Calculated properties

Calculations on Ru(cyclo-CH2CHCHCHCHCH)(CO)3(ads) on Ru(10-11) with rev-vdW-DF2 (remark: an adsorbate's ring lies on the surface, and has nearly left its metal; some starts fell apart, so it may be short-lived) yield a Δφ on adsorption at 1.59 nm² per adsorbate of -0.27 eV.